Task: estimate the ωB97M-V//ωB97X-D3(BJ) result for the gas-phase abstraction step Al(CH3CH(CH3)O)(CH3)2 + Cl → Al(CH3C(CH3)O)(CH3)2 + HCl.
Answer: reaction enthalpy at 298 K -45.6 kJ/mol, Gibbs energy of reaction at 100 °C and 1 bar -56.0 kJ/mol, Gibbs energy of reaction at 200 °C and 1 bar -59.1 kJ/mol, Gibbs energy of reaction at 300 °C and 1 bar -62.2 kJ/mol and Gibbs energy of reaction at 400 °C and 1 bar -65.4 kJ/mol

Q: What does r2SCAN-D4//ωB97X-D3(BJ) give for the gas-phase ligand exchange VOCl3 + SiH3N(CH3)2 → VO(N(CH3)2)Cl2 + SiH3Cl (remark: not checked against measurements)?
A: The reaction enthalpy at 298 K is -59.8 kJ/mol.

Task: estimate the PW6B95-D3(BJ)//ωB97X-D3(BJ) result for the gas-phase protolysis Sc(MeCp)3 + HI → Sc(MeCp)2I + MeCpH (MeCpH: 1-methylcyclopentadiene) (remark: the same calculation in ωB97M-V missed its lab check on transition metals' reaction enthalpies).
Answer: reaction enthalpy at 298 K -90.8 kJ/mol

Task: estimate the PW6B95-D3(BJ)//ωB97X-D3(BJ) result for the gas-phase protolysis TaH3Cp2 + CH3C(O)OH → TaH2(CH3C(O)O)Cp2 + H2 (remark: the same calculation in ωB97M-V missed its lab check on transition metals' reaction enthalpies).
Answer: reaction enthalpy at 298 K -51.8 kJ/mol